{"compound": "zinc-blende AlAs", "space_group": "F-43m", "system": "interstitial magnesium, at the energy minimum of the migration path", "method": "PBEsol", "remark": "not checked against measurements", "isotropic principal value of the elastic dipole (positive if it expands the crystal) (charge +2, Fermi level at the valence band top) [eV]": 7.5}
{"compound": "zinc-blende GaP", "system": "substitutional arsenic impurity at the gallium site, global-minimum configuration found for each charge state", "method": "DD-r2SCAN", "remark": "not checked against measurements", "isotropic principal value of the elastic dipole (positive if it expands the crystal) (charge 0) [eV]": 5.2}
{"compound": "zinc-blende CdTe", "space_group": "F-43m", "system": "substitutional germanium impurity at the cadmium site, global-minimum configuration found for each charge state", "method": "HSE06", "remark": "not checked against measurements", "isotropic principal value of the elastic dipole (positive if it expands the crystal) (charge +1, Fermi level at the valence band top) [eV]": 0.8}
{"compound": "diamond-cubic Ge", "space_group": "Fd-3m", "system": "Bi on Ge's site next to Ga on Ge's site, in its lowest form at each charge", "method": "HSE06", "isotropic principal value of the elastic dipole (positive if it expands the crystal) (charge 0) [eV]": 7.4}
{"compound": "cubic BAs", "space_group": "F-43m", "system": "Sb on B's site, in its lowest form at each charge", "method": "DD-r2SCAN", "remark": "not checked against measurements", "isotropic principal value of the elastic dipole (positive if it expands the crystal) (charge +2, Fermi level at the valence band top) [eV]": 23.2}
{"compound": "zinc-blende ZnS", "space_group": "F-43m", "system": "interstitial silver, at the energy minimum of the migration path", "method": "r2SCAN", "remark": "a rival form or path lies close; not checked against measurements", "isotropic principal value of the elastic dipole (positive if it expands the crystal) (charge +1, Fermi level at the valence band top) [eV]": 9.8}
{"compound": "zinc-blende GaAs", "space_group": "F-43m", "system": "substitutional tungsten impurity at the gallium site, global-minimum configuration found for each charge state", "method": "DD-r2SCAN", "isotropic principal value of the elastic dipole (positive if it expands the crystal) (charge -1, Fermi level at the valence band top) [eV]": 1.4}